Computed values

When a Zn atom (bonded to 4 O; 2.66 Å from the defect) at interstitial H (charge +1; as a hydroxyl; nearest metals Zn at 2.3 Å, In at 2.5 Å, Zn at 2.7 Å, Zn at 2.7 Å and Zn at 2.8 Å) in amorphous ternary oxide containing indium and zinc in a mole ratio of 1 to 3 is calculated with LAK on r2SCAN geometries (remark: such values missed their lab check; a learned potential made the glass; includes a lasting rearrangement of the glass; the sign means little, as η is near 1), the ⁶⁷Zn C_Q is -18.8 MHz.
When the reaction Ni(tmeda)Cl2(g) + 5/2 SiH3CH3(g) → NiSi2(s) + tmeda(g) + 1/2 SiCl4(g) + 5/2 H2(g) + 5/2 CH4(g) (tmeda: tetramethylethylenediamine) is calculated with RPBE//rev-vdW-DF2 (remark: this method missed its lab check, putting depositions too far uphill), the ΔE$_{elec}$ of reaction is -2.82 eV, the reaction free energy ΔG(T = 200 °C, p$_i$ = 1 bar for each gas) is -4.48 eV, the reaction free energy ΔG(T = 300 °C, p$_i$ = 1 bar for each gas) is -4.80 eV and the reaction free energy ΔG(T = 400 °C, p$_i$ = 1 bar for each gas) is -5.13 eV.